DFT results

| Formula | Case | Functional | Remark | Fraction of electrons reflected into another band |
|---|---|---|---|---|
| fcc Rh(511) slab with a clean, flat surface | 1×1 lateral periodicity | r2SCAN | not checked against measurements | 0.39 |
| Lu-terminated CrB-type LuSi(010) with a flat, clean surface | cut with its top layer 0.63 Å above the next (Si) layer, primitive surface cell | r2SCAN | not checked against measurements | 0.13 |